Computed values

Formula  Space group  System  Method  Remark  Result
an O vacancy holding one H in amorphous In-Ga-Zn oxide (In:Ga:Zn = 1:1:4)  -  charge +1, with H bonded to Zn at 1.75 Å, In at 1.93 Å, and 2.81 Å from the nearest O  DFT (r2SCAN)  a learned potential made the glass; this method's wavenumbers just missed their lab check  highest-frequency H vibrational mode (harmonic) 1402 1/cm; Bader charge of the hydrogen atom -0.45 e
indium gallium zinc oxide  No. 10  Ga-site Ag, ordered cation arrangement, most stable geometry at each charge q  hybrid DFT (HSE06)  the supercell may bias an open shell's anisotropy; not checked against measurements  change in charged-state formation energy at EF = VBM, q = -1, hydrostatic ΔV/V = -1.5% 140 meV; change in charged-state formation energy at EF = VBM, q = -1, hydrostatic ΔV/V = +1.5% -141 meV; ΔE_form (-2% biaxial strain, (001) plane, q = -1, EF at VBM) 404 meV; ΔE_form (+2% biaxial strain, (001) plane, q = -1, EF at VBM) -352 meV; change in defect formation energy at -1% strain under uniaxial stress along [100], charge state -1, Fermi level at the VBM 34 meV; change in defect formation energy at +1% strain under uniaxial stress along [100], charge state -1, Fermi level at the VBM -36 meV
wurtzite gallium mononitride  No. 186  Cu at an interstitial site  DFT (r2SCAN)  -  closest copper–nitrogen distance, charge state +1 1.99 Å
gaseous FeOF2  -  name: difluorooxoiron  ωB97X-D3(BJ)  -  Hirshfeld charge on Fe 0.73 e; Hirshfeld charge on O -0.21 e; Hirshfeld charge on each F atom -0.26 e; net Hirshfeld spin population at the Fe site 3.21; net Hirshfeld spin population at the O site 0.51; Hirshfeld atomic spin population of each F 0.14
gas-phase reaction InMe3 + H2S → InMe2(SH) + CH4  -  -  transition-state theory on ωB97M-V//PBE0-D3(BJ)  not checked against measurements; the barrier from the reactants' complex may be much higher  log10(k′/s⁻¹), with k′ the pseudo-first-order rate constant at 100 Pa co-reactant and 200 °C -2.5; log10(k′/s⁻¹), with k′ the pseudo-first-order rate constant at 100 Pa co-reactant and 300 °C -1.6; log10(k′/s⁻¹), with k′ the pseudo-first-order rate constant at 100 Pa co-reactant and 400 °C -0.9
amorphous 2:1:1 indium-gallium-zinc oxide  -  Zn atom (bonded to 4 O; 4.00 Å from the defect) at an O vacancy holding one H (charge -1; as H on metal; the missing O was bonded to 2 In and 2 Zn; nearest metals Zn at 1.5 Å, Zn at 2.1 Å, In at 2.5 Å, In at 2.5 Å and In at 2.9 Å)  LAK on r²SCAN geometries  such values missed their lab check; a learned potential made the glass; it may ionize in a larger cell; metals trap two of the electrons, and in HSE06 such forms are almost never as stable as charge +1; includes a lasting rearrangement of the glass  electric quadrupole interaction constant C_Q(⁶⁷Zn) -17.6 MHz
amorphous 3:2:1 indium-gallium-zinc oxide  -  O atom (of a hydroxyl; neighbours Ga at 1.87 Å (which has 4 O), In at 2.07 Å (6 O); H at 1.019 Å; 1.02 Å from the defect) at interstitial H (charge +1; as a hydroxyl; nearest metals Ga at 2.4 Å, In at 2.6 Å, In at 2.9 Å, In at 2.9 Å and In at 3.1 Å)  HSE06 on r²SCAN geometries  such values missed their lab check; a learned potential made the glass; includes a lasting rearrangement of the glass  ¹⁷O quadrupolar coupling constant C_Q 5.45 MHz; electric field gradient asymmetry parameter 0.50
dimerized Si(100)-(2×1) surface saturated with one H atom per dimer atom  -  reaction RuCpEt(CO)2 → Ru(C5H5)(CO)2* + Et* (opening one of the surface's Si-Si bonds; RuCpEt(CO)2 = dicarbonyl(cyclopentadienyl)(ethyl)ruthenium), 1.18 nm² supercell, gas pressure 10 Pa  transition-state theory on r²SCAN+rVV10  this method missed its lab check on sticking probabilities; with estimated vibrations  base-10 logarithm of the Arrhenius A factor for reaction from the adsorbed precursor state in s⁻¹ at 250 °C 13.3; base-10 logarithm of the unimolecular rate constant from the adsorbed state in s⁻¹ at 250 °C -7.5
clean α-Al2O3(0001) surface  -  F atom (in F5Mo; bonded to Mo; one of 2 alike) of the adsorbed product of the step MoF6 → MoF5* + F*, θ = 0.73 nm⁻²  r²SCAN on r²SCAN+rVV10 geometries  the product may have lower forms; less sure, as electrons probably drifted into a level that the hole pulls down  final-state partial charge on F from Bader analysis, including the charge of the core hole 0.06 e; number of electrons gained by the adsorbate on core-hole formation from Bader analysis, which overestimates the charge transfer 0.54
wurtzite AlN with Mg on 16.7% of the cation sites and Hf on 16.7% of the cation sites  -  (0001) film at -3% biaxial strain, one quasi-random Al32Mg8Hf8N48 cell, single domain  DFT (LDA)  not checked against measurements  piezoelectric constant e33 1.66 C m⁻²; piezoelectric constant e31 -0.78 C m⁻²; piezoelectric constant e15 -0.57 C m⁻²; clamped-film piezoelectric coefficient e31,f -1.49 C m⁻²
Zn-substituted anatase TiO2 with 2 Zn on the Ti sublattice and 2 vacancies on the O sublattice per 8 f.u.  -  lowest-energy configuration found, relaxed to zero stress, space group P21, parent anatase axes with a ≤ b, single domain at 0 K and constant strain  r²SCAN+rVV10 with PBEsol's Born charges and ε∞  this method missed its lab check; the anatase cell is probably only metastable; the anatase cell is partly reconstructed  b-axis relative permittivity between −1 and +1 MV/cm 24.1; field-induced polarization along b at 1 MV/cm 2.04 μC/cm²; volumetric capacitive energy density at 1 MV cm⁻¹ along b 1.02 J/cm³
amorphous Si2N2O with 1.7 NH2, 3.4 OH and 3.4 NH per nm²  -  reaction O-H* + PH3 → O-PH2* + H2, 1.18 nm² cell  ωB97M-V//r²SCAN+rVV10  not checked against measurements; its edge-sharing tetrahedra may be unusually reactive; one patch of a glass that a learned potential made; the gaseous product is hardly bound there; the slab has a lower form  energy of the adsorbed products relative to the separated reactants 0.25 eV